DFT results

formula  symmetry  case  method  remark  result  lab value
CaKCsBrI₃  Imm2  -  HSE06 hybrid DFT  -  lowest optical phonon at the zone centre (negative if imaginary) -41.81 cm⁻¹  -
SiO2  Cc  +0.8% biaxial strain in the (010) plane  GGA-PBEsol  -  lowest optical phonon at the zone centre (negative if imaginary) 29.54 cm⁻¹; mean electronic relative permittivity 2.204; long-wavelength refractive index (mean over directions) 1.484  unstrained SiO2 (amorphous): electronic permittivity 2.25; unstrained SiO2 (tridymite, Cc): refractive index 1.47 (at 589 nm, average over directions)
AlIn₂PSb₂  Cm  under an applied pressure of 4 GPa  HSE06 hybrid DFT  without LO-TO splitting  highest zone-center phonon 445 cm-1  -
HfLa₂SrO₆  R3̄  -  r2SCAN meta-GGA  -  static dielectric constant 26.0  -
W₄Ti  R3̄m  in the TiTa₄ lattice  HSE06 hybrid DFT  -  density of states within about 0.2 eV of the Fermi level 0.498 states/eV per atom  -
In₂ScNaCl₆  R3  -  PET-MAD-S 1.6 (machine-learned potential)  -  elastic constant C44 9.05 GPa; Poisson's ratio (Hill average) 0.337; longitudinal speed of sound in a polycrystal 2.846 km/s; transverse speed of sound in a polycrystal 1.411 km/s; elastic Debye temperature 155.8 K  -
LaAuSb  P63mc  -  GGA-PBEsol  -  formation energy -0.92 eV/atom  -
GaNi₂Zr₂  Cmmm  in the Ti₂Ni₂Ga lattice  GGA-PBEsol  -  density of states within about 0.2 eV of the Fermi level 0.674 states/eV per atom; Drude plasma energy (mean over directions) 4.365 eV; resistivity times mean free path, ρλ (mean over directions) 10.98 10⁻¹⁶ Ω m²  -
SnHg₂SiAs₄  I4̄  -  SevenNet-0 (machine-learned potential)  -  lowest optical phonon at the zone centre (negative if imaginary) 24.78 cm⁻¹  -
HfLi₂I₆  P3̄1m  -  HSE06+D3  -  computed smallest direct gap 3.156 eV  -
SnNi₂Sb  P6̄m2  under biaxial strain of +2.4% in the (0001) plane  MACE-MPA-0 (machine-learned potential)  -  energy relative to the unstrained cell 12.31 meV/atom; mean in-plane stress, positive in tension 4.507 GPa  -
CaSrSeTe  R3m  -  WC  -  electron effective mass 0.34 m_e  -